| formula | symmetry | system | functional | remark | result |
|---|---|---|---|---|---|
| As1 B4 N1 Sb2 | Amm2, No. 38 | - | r2SCAN | - | energy of formation 0.52 eV per atom |
| Sr2MgH6 | P-3m1 | +1% uniaxial strain along [11-20] | vdW-DF-cx | doubtful | mean electron mass 0.41 electron masses |